the reactant complex of the gas-phase ligand exchange Ni(tmeda)Cl2 + Al(C2H5)3 → Ni(tmeda)(C2H5)Cl + Al(C2H5)2Cl (triplet; tmeda: tetramethylethylenediamine) was studied in ωB97X-D3(BJ), where its Ni-Cl bond length (bond that breaks during the reaction) equals 2.49 angstrom, its Mayer bond index of the Ni-Cl bond that the reaction cleaves equals 0.42, its Al-C bond length (bond that breaks during the reaction) equals 2.01 angstrom, its Mayer bond index of the Al-C bond that the reaction cleaves equals 0.83, its r_Ni–C (bond formed during the reaction) equals 2.57 angstrom and its Ni-C MBO (bond formed on reaction) equals 0.24.